Formula	Symmetry	System	Functional	Q_Bader(Re), q = +4 [e]	Q_Bader(Re), q = +3 [e]	Q_Bader(Re), q = +2 [e]	Q_Bader(Re), q = +1 [e]	Q_Bader(Re), q = 0 [e]
InAl7N8	Cm	rhenium substitutional on indium (Re_In), alloy with ordered site occupancies	DFT (r2SCAN)	2.39	2.18	1.94	1.62	1.22